- ferroelectric orthorhombic HfO2, substitutional tantalum impurity at the hafnium site paired with a substitutional aluminum impurity at the hafnium site, charge +1, spin 1/2, about C1 symmetry, nucleus: O with 1 Al at 1.95 Å and 2 Hf at 2.33 to 2.46 Å, with the most spin: HSE06 (remark: the electron may be partly the host's own) p-orbital spin population in the atom's PAW sphere 0.643 electrons
- TaF5 adsorbed on Al-terminated Al3Ta(110) precovered with 2.9 I per nm², 1.4 nm² surface supercell: rev-vdW-DF2 (remark: an adsorbed state may be short-lived) net charge of the adsorbed species by Bader analysis -2.27 e, adsorption-induced work function change 0.11 eV, highest harmonic wavenumber of the adsorbate 586 cm-1
- amorphous Ga-Zn oxide (Ga:Zn = 5:1), Ga atom (bonded to 4 O; 2.66 Å from the defect) at interstitial H (charge -1; as a hydroxyl; nearest metals Ga at 2.2 Å, Zn at 2.5 Å, Ga at 2.5 Å, Ga at 2.7 Å and Ga at 3.1 Å): HSE06 on r2SCAN geometries (remark: such values missed their lab check; a learned potential made the glass; metals trap two of the electrons; includes a lasting rearrangement of the glass) ⁷¹Ga quadrupole coupling C_Q (eQV_zz/h) 16.5 MHz
- clean InP(110), reaction Zn(C2H5)2(g) → ZnC2H5* + C2H5* (dissociative adsorption; ZnC2H5 goes to the P atom and C2H5 to the In atom) at two top atoms that face each other across a trough (bare In and bare P), 1.47 nm² cell: r2SCAN+rVV10 (remark: not checked against measurements) E(pre-reaction complex) − E(surface) − E(gas-phase reactant) -1.19 eV, ΔE_rxn (separated reactants → product) -1.13 eV
- the reaction Si2H6* → SiH3SiH2* + H* on Si-terminated CoSi2(111) precovered with 1.3 iPr-amd per nm², 1.49 nm² cell, iPr-amd: N,N'-diisopropylacetamidinate: harmonic transition-state theory on r2SCAN+rVV10//rev-vdW-DF2 (remark: the same calculation in rev-vdW-DF2 missed its lab check on clean surfaces' barriers) log10(k_1/s⁻¹), forward step, T = 200 °C 7.8, log10(k_1/s⁻¹), forward step, T = 300 °C 8.4, log10(k_1/s⁻¹), forward step, T = 400 °C 8.9, common logarithm of the rate constant of the back reaction in s⁻¹ per site, at 300 °C and unit coverages -1.7, log10 of the unblocked reaction probability per gas-surface encounter at 300 °C (no blocking by the layer) -4.3
- α-cristobalite SiO2(101) with a single-silanol density of 4.9 nm⁻², band of the antisymmetric Mo-C stretch of C bonded to Mo and O (mixed with the skeletal bend at C bonded to Mo and O; skeletal bend at Mo bonded to five C and O; 3 modes per cell) at the reacting site after the step Mo(CO)6 → Mo(CO)5* + CO, 1.6 nm² supercell: rev-vdW-DF2 (remark: the product may have lower forms) ⟨d⟩ of the stretching bonds 2.055 Å
- a-InGaZnO (In:Ga:Zn = 2:3:1), Ga atom (bonded to 4 O at 1.83 to 1.93 Å), no defects, quench #3: LAK on r2SCAN geometries (remark: such values missed their lab check; a learned potential made the glass; the sign means little, as η is near 1) ⁷¹Ga quadrupole coupling C_Q (eQV_zz/h) 17.5 MHz
- noncentrosymmetric orthorhombic Pca2₁ polymorph of ZrO2, (011) epitaxial film, -3% biaxial strain, polarization reversal of 32 formula units along the lowest path found without constraints: HSE06 on r2SCAN+rVV10 geometries calculated band gap (at the transition state) 5.36 eV